r2SCAN meta-GGA predicts that Be₃GePN₅(110) surface (P4̄, tetragonal) has a surface formation energy of 3.24 J m⁻².

r2SCAN meta-GGA predicts that the (0001) surface of CaAl2C2 (P-3m1) has a surface formation energy of 1.66 J m⁻².